Simulation summary

tetragonal Al1 Ba1 Ga2 Zn1 in No. 119 by DFT (r2SCAN) => lowest optical phonon frequency at Γ (imaginary shown as negative) 74.81 cm-1
monoclinic Ge2 Sb1 Sc1 Se5 in No. 8 by DFT (r2SCAN) => lowest optical phonon frequency at Γ (imaginary shown as negative) -32.86 cm-1
TaNi in P4/nmm, +1.5% biaxial strain in the (001) plane, other dimensions held by DFT-PBEsol => lowest optical phonon frequency at Γ (imaginary shown as negative) 135.2 cm-1
tetragonal Nb3 Rh2 Ti1 in No. 99, using the Hf3TiRh2 cell parameters by DFT (r2SCAN) => lowest optical phonon frequency at Γ (imaginary shown as negative) 46.36 cm-1
tetragonal Ge1 Li2 Pb1 S4 in No. 121, -2.4% [001] uniaxial strain by DFT-PBEsol => lowest optical phonon frequency at Γ (imaginary shown as negative) 46.04 cm-1, average high-frequency dielectric constant 7.938, isotropically averaged refractive index n(λ → ∞) 2.817, extraordinary minus ordinary refractive index 0.082
In3AlAs2Sb2 in P3m1, -1% uniaxial strain along [0001] by DFT (r2SCAN) => lowest optical phonon frequency at Γ (imaginary shown as negative) 27.76 cm-1
LiVCoAl in F-43m, +2.4% biaxial strain in the (001) plane, other dimensions held by DFT-PBEsol => lowest optical phonon frequency at Γ (imaginary shown as negative) 215.8 cm-1
Be3HgS3Se in P3m1 by SevenNet-0+D3(BJ) (machine-learned potential) => lowest optical phonon frequency at Γ (imaginary shown as negative) 36.30 cm-1
tetragonal Fe1 Nb2 in No. 140 by hybrid DFT (HSE06) => lowest optical phonon frequency at Γ (imaginary shown as negative) -34.13 cm-1
rhombohedral Cd2 Mg1 Te4 Zn1 in No. 160 by DFT (r2SCAN) => lowest optical phonon frequency at Γ (imaginary shown as negative) 25.40 cm-1
ZnCdSn2P2As2 in C2, +1% uniaxial strain along [001] by DFT-PBEsol => lowest optical phonon frequency at Γ (imaginary shown as negative) 56.85 cm-1
rhombohedral Ge1 In1 Te1 in No. 166, using the InSnTe cell parameters by r²SCAN+rVV10 => lowest optical phonon frequency at Γ (imaginary shown as negative) 29.62 cm-1